DFT results

At the RPBE//r2SCAN+rVV10 level, the reaction Sb(CH3)3(g) → Sb(CH3)2* + CH3* (dissociative adsorption; Sb(CH3)2 goes to the In atom and CH3 to the P atom) at the two atoms of one dimer (bare In and bare P) on clean InP(001)-2×4 with mixed dimers (2.77 nm² cell) (remark: r2SCAN+rVV10 missed its lab check on barriers) shows an E_a (relative to the adsorbed state) of 2.34 eV, an apparent activation energy (TS relative to the separated reactants) of 2.10 eV and an activation energy of the reverse reaction of 2.66 eV. At the transition-state theory on r2SCAN+rVV10 level, the reaction O-[C3H9Si]* + HfI4 → O-HfI3* + [C3H9Si]I at a full inhibitor layer of (dimethylamino)trimethylsilane (bound by SiMe3(NMe2) + H* → SiC3H9* + C2H7N; 2.5 per nm²) on amorphous HfO2 with 6.7 OH per nm² (1.19 nm² cell, gas at 10 Pa) (remark: not checked against measurements; from a constrained structure, not a true saddle; one patch of a glass that a learned potential made; with estimated vibrations) shows an Arrhenius activation energy E_a with the adsorbed state as initial state, T = 250 °C of 0.89 eV, a log10 of the first-order pre-exponential factor for reaction of the adsorbed species in s⁻¹ at 250 °C of 13.1, a base-10 logarithm of the unimolecular rate constant from the adsorbed state in s⁻¹ at 250 °C of 4.5 and a log10 of the reaction probability at 250 °C of -5.2. According to RPBE//r2SCAN+rVV10, the etch step *Ti + *NH2 + HCl(g) → *Ti-Cl + NH3(g) (HCl turning NH2 into NH3; once the site has reacted with 2 HCl) on unpassivated TiN(100) surface (1.16 nm² cell) (remark: not checked against measurements; its electronic state is in doubt) has a binding energy of the reactant on the surface before reaction (negative if bound) of -0.23 eV and an energy of the adsorbed product state with respect to the separated reactants of -1.91 eV. At the RPBE//r2SCAN+rVV10 level, the etch step (*O)2Si(CH3)2 + HCl(g) → (*O)SiCl(CH3)2 + *OH (HCl breaking the Si-O back bond) on a-SiO2 with a surface Si-CH3 concentration of 4.1 × 10¹⁴ cm⁻² (at the Si that starts bonded to O at 1.64, O at 1.65, C at 1.84 and C at 1.85 Å, whose 1.65 Å bond breaks, 1.45 nm² cell) (remark: r2SCAN+rVV10 missed its lab check on barriers; may include the release of crowding strain; one patch of a glass that a learned potential made; one site of one small amorphous model) shows a forward barrier from the adsorbed state of 1.52 eV, an E(TS) − E(separated reactants) of 1.48 eV and a reverse barrier height of 0.67 eV. At the PBEsol (partly with r2SCAN force constants) + T-matrix and Boltzmann transport level, As at an interstitial site in cubic In2O3 (charge +3, no free-carrier scattering, 1e20 defects/cm³) (remark: the same calculation in r2SCAN missed its lab check on dopants that give free carriers; the defect's scattering is probably a little low; rough, as an atom is too loosely held to be harmonic) shows a lattice thermal conductivity κ_L at 200 K of 6.09 W m⁻¹ K⁻¹, a lattice thermal conductivity κ_L at 400 K of 4.39 W m⁻¹ K⁻¹ and a lattice thermal conductivity κ_L at 600 K of 3.58 W m⁻¹ K⁻¹. At the DD-RSH-CAM level, a Sr dopant on a Zr site in ZrO2 in Pca2_1 (remark: this charge state isn't settled) shows a nearest-neighbour distance d_NN of Sr (neighbour: O), charge +2 of 2.26 Å, an off-center displacement of Sr (charge state +2) of 0.24 Å, a nearest-neighbour distance d_NN of Sr (neighbour: O), charge +1 of 2.26 Å, an off-center displacement of Sr (charge state +1) of 0.08 Å, a nearest-neighbour distance d_NN of Sr (neighbour: O), charge 0 of 2.26 Å and an off-center displacement of Sr (charge state 0) of 0.08 Å. At the HSE06 level, B at an interstitial site in diamond (C) (in the lowest form on its migration path) (remark: the same calculation in r2SCAN missed its lab check) shows a ΔV_rel (q = -1, E_F = E_V) of 12.4 Å3 and a trace of the relaxation volume tensor for q = -1, E_F at the CBM of 11.5 Å3. According to transition-state theory on ωB97M-V//r2SCAN+rVV10, (cyclopentadienyl)tris(dimethylamido)hafnium adsorbed on a full inhibitor layer of butanal (bound by butanal → C4H8O*; 0.9 per nm²) on a-Si3N4 with an areal density of 4.3 per nm² for NH2 and 4.3 per nm² for NH (1.16 nm² cell, gas at 10 Pa) (remark: not checked against measurements; one patch of a glass that a learned potential made; the slab has a lower form; with estimated vibrations) has a common logarithm of the fraction of sites occupied by the intact molecule at equilibrium at 250 °C, disregarding reactions of -2.9. According to ωB97M-V//ωB97X-D3(BJ), the gas-phase dissociative ionization e⁻ + BMe2(AsH3) → BMe2⁺ + AsH3 + 2 e⁻ (remark: not checked against measurements; the neutral has a lower form) has a thermodynamic threshold energy at 0 K of 6.29 eV. According to PBEsol ΔSCF on r2SCAN+rVV10 geometries, an Al atom (in AlHO; bonded to O, and to 3 O of the surface) of the adsorbed product of the step (O)2AlMe* + H2O → (O)2Al(OH)* + CH4 (earlier: AlMe3 monomer binds at O-H and loses Me as CH4, then the grafted group loses Me as CH4 to another O-H) on hydroxylated α-Al2O3(0001), with 15.3 bridging OH per nm² (coverage 0.73 per nm²) (remark: its lab check passed, but had no case like this; its calibration, in a metal, may not carry over; the product may have lower forms) has an Al 2p3/2 core-electron binding energy (CEBE) from the adsorbate-free substrate's vacuum level on a scale anchored to one measured line of 77.63 eV. At the scalar-relativistic r2SCAN level, a free pair of neutral molybdenum and platinum atoms (lowest electronic state found, relative to the separate atoms) (remark: not checked against measurements; lacks spin-orbit coupling, which matters here) shows an interatomic potential energy U(r) at r = 1.1 Å of 149.3 eV, an interatomic potential energy U(r) at r = 1.2 Å of 91.44 eV, an interatomic potential energy U(r) at r = 1.3 Å of 55.65 eV, an interatomic potential energy U(r) at r = 1.4 Å of 33.21 eV, an interatomic potential energy U(r) at r = 1.5 Å of 19.15 eV and an interatomic potential energy U(r) at r = 1.6 Å of 10.44 eV. According to r²SCAN, a Sb dopant on a Ti site in anatase TiO2 (charge +1, atom: O with 1 Sb at 1.98 Å and 2 Ti at 2.01 Å, 2.0 Å from the defect) has a ground-state Bader charge of O of -1.21 e and a Bader charge difference Δq of O (defective minus pristine crystal) of -0.05 e.